DFT results

| Compound | Space group | Case | Functional | Work function Φ [eV] |
|---|---|---|---|---|
| Nb2Co | - | (101) film, thickness of about 10 Å, with substitution of the outermost Co by Fe | PBEsol | 4.24 |
| tetragonal Sc4Zr5 (110) surface | I4/mmm, no. 139 | 13.5 Å thick | HSE06 | 2.90 |